Computed values

[r2SCAN ΔSCF on r2SCAN+rVV10 geometries] fluorinated m-HfO2(-111) at a coverage of 18.3 F atoms nm⁻², surface O atom (bonded to 3 Hf; 3.3 Å below the adsorbate-free surface's top heavy atom; one of 3 alike) beside intact adsorbed ZrCp(NMe2)3, coverage 0.76 per nm² (remark: its lab check passed, but had no case like this; the surface is metastable, as it has a lower form; partly dissociated, with a bond stretched by over 18%; a bond of the surface opens): binding energy Eb of the oxygen 1s level with respect to the vacuum level of the surface without adsorbates (calibrated to one measured line) = 537.51 eV, ΔBE(O 1s) vs. the substrate peak = -0.32 eV, O 1s CLS in the initial-state approximation, relative to the substrate peak = -0.34 eV, final-state component of the O 1s CLS (referenced to the substrate line) = 0.02 eV
[PBEsol on HSE06 geometries] zinc-blende GaAs (F-43m), Mn_Ga center, charge -1, spin 5/2, about Td symmetry, nucleus: Ga with 4 As at 2.45 to 2.46 Å, 6.93 Å from the atom with the most spin, mean of 12 alike: integrated spin magnetization in the atom's Voronoi volume = 0.000 electrons
[HSE06 on r2SCAN geometries] amorphous indium-gallium oxide (1:1 In:Ga), O atom (bonded to 1 In and 2 Ga; 3.01 Å from the defect) at an O vacancy with one H 4.3 Å away (charge -1; as H on metal; the missing O was bonded to 1 In and 2 Ga; the metals nearest to the vacant site are Ga at 1.6 Å, Ga at 1.7 Å, In at 1.8 Å, Ga at 2.7 Å and Ga at 4.2 Å) (remark: such values missed their lab check; a learned potential made the glass; metals trap two of the electrons, and in HSE06 such forms are almost never as stable as charge +1): electric quadrupole coupling constant C_Q of the O-17 nucleus = 5.69 MHz
[RPBE on r2SCAN geometries] clean Si0.5Ge0.5(100) with the p(2×2) buckled-dimer reconstruction, one impact of a neutral 50 eV Ar atom, incident along the normal, aimed at a point 0.1 Å from the highest Si atom, on a line that passes 0.10 Å from Si 0.9 Å below the top and 1.97 Å from Ge 3.1 Å below the top, slab at 0 K, at the moment of the greatest force on the projectile (remark: not checked against measurements; one trajectory, not a mean): potential energy referenced to the undisturbed surface and a distant projectile = 24.05 eV
[r2SCAN+rVV10 on r2SCAN geometries] interstitial Hf solute atom in hydrogen-containing amorphous silicon nitride (SiN:H, 20% H), Fermi level at mid-gap (remark: not checked against measurements; the glass is a bond-switching model; no lower charge was tried): most stable charge state = 0.00 e
[DFT (r2SCAN)] amorphous gallium-zinc oxide (1:5 Ga:Zn), Zn atom (bonded to 4 O; 3.43 Å from the defect) at an O vacancy (charge 0; the missing O was bonded to 1 Ga and 3 Zn; nearest metals Zn at 1.4 Å, Zn at 1.8 Å, Zn at 1.9 Å, Ga at 3.0 Å and Zn at 3.4 Å) (remark: such values missed their lab check; a learned potential made the glass; includes a lasting rearrangement of the glass): C_Q (e²qQ/h) of ⁶⁷Zn = 19.7 MHz, electric field gradient asymmetry parameter = 0.22
[DFT (r2SCAN)] tetragonal TiO2 (titanium oxide) (P42/mnm), rutile-type structure, in tension along [100], other stresses relaxed: volumetric strain at a tensile strain of 1% = 0.2 %
[HSE06 (partly with r2SCAN force constants) + T-matrix and Boltzmann transport] diamond-cubic Ge (Fd-3m), Nb on Ge's site, charge +1, Nb relaxed off the site, like an interstitial beside a vacancy, no free-carrier scattering, 1e20 defects/cm³ (remark: the same calculation in r2SCAN missed its lab check on dopants that give free carriers; rough, as its electronic state depends on the k-points; the force constants are rough): relative reduction in κph (300 K) = 51 %, thermal resistivity increment ΔW (300 K) = 16 m K/kW
[rev-vdW-DF2//r2SCAN+rVV10] LaF3(0001) surface, ligand transfer F* + AlCl2(CH3) → Cl* + AlFCl(CH3), which hands Cl to a top La atom (originally bonded to 9 F), 1.33 nm² cell (remark: not checked against measurements; other bonds change too): overall reaction energy, separated reactants to separated products = -0.31 eV, final-state energy before desorption, relative to the separated reactants = -2.41 eV, energy to desorb the gaseous product = 2.10 eV
[RPBE on r2SCAN geometries] F-modified Al(100) (0.8 F nm⁻² added to the bare surface), recoil ejection of AlF from the surface, kick along the outward normal to the group AlF as a whole with ligands that it shared with its neighbours, which has 8 Al-Al and 1 F-Al bonds to the surface and whose Al lies 1.16 Å below the highest atom, 1.27 nm² cell at 0 K (remark: the same calculation in r2SCAN missed its lab check on differences between elements' cohesive energies): energy cost of removing a neutral AlF group with both fragment and surface held rigid = 1.93 eV
[r2SCAN+rVV10] bare monoclinic ZrO2(-111), N atom (bonded to 2 C and Si, and to Zr of the surface) of intact adsorbed SiH2(NEt2)2, coverage 0.75 per nm²: N-C bond length (min) = 1.49 angstrom, max. N-C bond distance = 1.50 angstrom, N-Si bond distance = 1.84 angstrom, N–Zr bond length to the surface = 2.50 angstrom, vertical position with respect to the top non-H surface atom prior to adsorption = 1.2 angstrom
[ωB97X-D3(BJ)] TS of the protolysis In(CH3)3(g) + HBr(g) → In(CH3)2Br(g) + CH4(g), singlet path: imaginary frequency ν‡ (absolute value) = 631 cm-1, sum of Hirshfeld atomic charges Σq over the fragment from reactant 1 = 0.05 e
[DFT (r2SCAN)] polar orthorhombic (Pca21) Hf0.5Zr0.5O2 with La on 12.5% of the cation sites and compensating vacancies on 3.12% of the O sites, clamped to the polar phase's (111) plane at 0% biaxial strain, in its own lowest orientation, one quasi-random Hf14Zr14La4O62 cell (remark: not checked against measurements): energy relative to the polar o-phase (Pca2_1) film = 0.0 meV per formula unit
[PBE0-D3(BJ)/SMD//B3LYP-D4 with 12 explicit outer waters] [Ge(C2H3O2)(OH)5]2- + C2H4O2 = [Ge(C2H3O2)2(OH)4]2- + H2O (aqueous), ligand, in any protonation state: acetate (remark: not checked against measurements, and ωB97M-V/SMD's mean absolute error on binding constants is 2.5 log units): log Keq at 25 °C = 1.5
[HSE06 on r2SCAN geometries] a-SiO2 (1 OH : 6 Si) with a single Cu interstitial, charge +1, mean over cells (remark: not checked against measurements; the glass is a bond-switching model): energy barrier to migrate 10 Å from the most stable site = 0.80 eV
[PBEsol on r2SCAN+rVV10 geometries] a shorted capacitor of polar (Pca21) Hf0.5Zr0.5O2 (001) between Ti-ended TiN(111) electrodes, 8 cation planes thick, ordered alloy, rock-salt TiN strained to fit the film, abrupt single-domain model, polarization counted from cubic fluorite, with Nb in place of the metal of the electrode's first plane at its top interface, at the top electrode (remark: the same calculation in r2SCAN+rVV10 missed its lab check; includes any change in the interface's bonding): change in electron Schottky barrier height on polarization reversal (P away from minus toward the electrode) = -0.76 eV
[r2SCAN+rVV10] β-Si3N4(10-10) with 4.5 NH2 and 4.5 NH per nm², after replacing 4.5 NH2 per nm² by F, 1.32 nm² cell: mean QTAIM (Bader) atomic charge in the starting surface, surface Si subsequently bonded to 1 added F = 3.21 e, post-modification mean Bader charge of surface Si bound to 1 added F = 3.26 e, initial mean bond distance to back-bonded N neighbours, intact bonds, for surface Si that takes up 1 added F = 1.733 angstrom, avg. Si-N back bond length, modified surface, intact bonds, surface Si with 1 added F = 1.720 angstrom
[rev-vdW-DF2] Co(CH2CHCH2)(CO)3 adsorbed on the CH2CHCH2-precovered Si-terminated CoSi2(111) surface (6.1 CH2CHCH2/nm²), 1.49 nm² cell (remark: the surface itself rearranges): max. Co-C bond length (adsorbate) = 2.11 angstrom, r(C–C) within the adsorbate = 1.42 angstrom, max. C-O bond length (adsorbate) = 1.16 angstrom
[harmonic transition-state theory on RPBE//rev-vdW-DF2] decomposition of adsorbed Zn(C2H5)2 to adsorbed Zn(C2H5) and adsorbed C2H5 on Ru(0001) with 9.8 preadsorbed O atoms per nm², 1.02 nm² cell (remark: any barrier to entering the layer is left out; may be too fast, as any rise to the separated fragments isn't counted): log10 of the reactive sticking coefficient at 300 °C, neglecting site blocking by the layer = -7.5
[transition-state theory on r2SCAN+rVV10] a single Mn adatom on Mo(211) (remark: this method missed its lab check on barriers; the slab's magnetism may be an artefact): surface-diffusion hop rate per path, lowest-barrier direction, 25 °C = 7.6e+06 s⁻¹, surface-diffusion hop rate per path, lowest-barrier direction, 100 °C = 1e+08 s⁻¹, surface-diffusion hop rate per path, lowest-barrier direction, 250 °C = 1.9e+09 s⁻¹, surface-diffusion hop rate per path, lowest-barrier direction, 400 °C = 9.5e+09 s⁻¹
[DFT (r2SCAN)] HfZrO4 (hafnium zirconium oxide) (Pc), La_Hf–Ti_Hf center, polar orthorhombic phase, Hf and Zr in alternate (001) planes, charge -1: q_Bader(O) for one atom 3.2 Å from the defect center = -1.28 e, q_Bader(Zr) for one atom 3.4 Å from the defect center = 2.65 e, q_Bader(O) for one atom 3.7 Å from the defect center = -1.32 e, q_Bader(O) for one atom 3.8 Å from the defect center = -1.35 e, q_Bader(O) for one atom 3.9 Å from the defect center = -1.32 e, q_Bader(O) for one atom 4.0 Å from the defect center = -1.33 e
[PBEsol on HSE06 geometries] wurtzite GaN (P63mc), Fe_Ga–Mg_Ga center, charge 0, spin 2, about Cs symmetry: net unpaired spin on all iron atoms combined = 3.19 electrons, net unpaired spin on all gallium atoms combined = 0.17 electrons, net unpaired spin on all magnesium atoms combined = 0.00 electrons, net unpaired spin on all nitrogen atoms combined = 0.63 electrons
[DFT (r2SCAN)] amorphous In-Ga-Zn-O (In:Ga:Zn = 10:1:1), O atom (bonded to 4 In; 2.99 Å from the defect) at an O vacancy (charge 0; the missing O was bonded to 4 In; nearest metals In at 1.8 Å, In at 2.0 Å, In at 2.4 Å, In at 2.7 Å and In at 3.9 Å) (remark: such values missed their lab check; a learned potential made the glass): electric quadrupole coupling constant C_Q of the O-17 nucleus = 1.74 MHz, electric field gradient asymmetry parameter = 0.72
[rev-vdW-DF2//r2SCAN+rVV10] am-SiO2 with 4.1 F per nm² of surface, etch step (*O)2SiF2 + Cl(g) → (*O)SiClF2 + *O• (Cl• breaking the Si-O back bond, from the Si side), at a site where one Si atom starts bonded to F at 1.56, F at 1.58, O at 1.60, O at 1.61 Å, 1.45 nm² cell (remark: r2SCAN+rVV10 missed its lab check on barriers; a lower path may exist; one patch of a glass that a learned potential made; one site of one small amorphous model; semilocal DFT tends to lower or remove radicals' barriers; the surface is metastable, as it has a lower form): intrinsic activation energy (relative to the adsorbed reactant) = 1.51 eV, activation energy of the reverse reaction = 0.15 eV, overall barrier height, max(Ej − Ei) for state j after state i = 1.51 eV